DFT results

the dissociation of adsorbed MoOI2 into adsorbed MoI2 and O on Mo(111) was studied in rev-vdW-DF2, where its Mo-O distance in the transition state (breaking bond) equals 2.99 Å, its magnitude of the transition state's imaginary frequency (rigid slab) equals 128 cm-1, its net Bader charge on the adsorbate in the transition state equals -1.77 e and its zero-point correction to the forward barrier equals -0.02 eV.